Calculated properties

Q: What does LAK on r2SCAN geometries give for an In atom (bonded to 5 O; to 6 O without the defect; 2.29 Å from the defect) at an O vacancy (charge 0; the missing O was bonded to 3 In and 1 Zn; nearest metals Zn at 1.6 Å, In at 1.6 Å, In at 2.3 Å, In at 2.5 Å and Ga at 3.6 Å) in glassy InGaZnO4 (remark: such values missed their lab check, which had only other elements; a learned potential made the glass)?
A: The quadrupole coupling C_Q of ¹¹⁵In is 203 MHz.

Task: estimate the r2SCAN with semicore states result for an O atom (bonded to 2 In and 1 Ga at 1.86 to 2.12 Å) in amorphous indium gallium zinc oxide with an atomic ratio of In:Ga:Zn = 2:2:1 (pristine, quenched model 1) (remark: such values missed their lab check; a learned potential made the glass).
Answer: quadrupole coupling C_Q of ¹⁷O 5.51 MHz

Task: estimate the LAK result for interstitial H in a stack of orthorhombic Hf0.5Zr0.5O2 between TiN(111) electrodes with 5.6 more O per nm² (2.2 Å from the electrode's outer plane at interface 2, 6.3×10¹³ per cm²) (remark: one site in one model).
Answer: number of Bader electrons that the electrode gains from the defect -0.38 and Bader charge of the H atom -0.54 e

Task: estimate the RPBE on rescaled r2SCAN geometries result for a freestanding [111]-oriented nanowire, 1.47 nm in diameter, of Au [Fm-3m] (69 atoms/cell) (remark: this method missed its lab check on elements' work functions).
Answer: work function 4.80 eV

Q: What does r2SCAN+rVV10 give for isolated tantalum atom on a free-standing hexagonal BN monolayer with a divacancy (at the saddle point for penetration through the sheet)?
A: The deformation energy of the sheet is 2.30 eV.

Task: estimate the rev-vdW-DF2 result for Si2H6 adsorbate on IrSi(011) with Si termination, indexed with axes b < a < c (remark: some starts fell apart, so it may be short-lived).
Answer: shortest bond from adsorbate H to surface Ir 1.95 Å, longest Si-H bond length within the adsorbate 1.55 Å and Si-Si bond length within the adsorbate 2.35 Å

Q: What does PBEsol on rescaled r2SCAN geometries give for an unsupported (100) film with a thickness of 0.44 nm, made of Ru2Si [Pnma] (10-atomic-layer slab, both surfaces Ru-terminated, unrelaxed spacing of 0.18 Å to the subsurface Si layer, T = 300 K, transport along [010]) (remark: not checked against measurements; functionals differ widely on its moments)?
A: The ballistic conductance per width is 5.88 G₀/nm, the ballistic conductance per cross-sectional area is 1.04 ×10¹⁵ S/m², the ratio to the bulk's ballistic conductance per area is 1.39 and the ratio to the bulk's conductivity (at the same constant relaxation time) is 1.01.

Task: estimate the LC-ωPBE-D3(BJ)/SMD//B3LYP-D4 result for the aqueous cleavage of the Si-O bond of SiH2(SiH3)-OH (a cluster model of silicon) by HF2⁻ (associative attack at 1 molar etchant, with 3 more water molecules included explicitly) (remark: this method missed its lab check; the change with temperature is unreliable).
Answer: log10 of the Eyring rate per bond in s⁻¹ (80 °C, 1 mol/L of etchant) 2.3